DFT results

## ScHfI6 (space group R3)
r2SCAN+rVV10 results
energy of formation: -1.16 eV/atom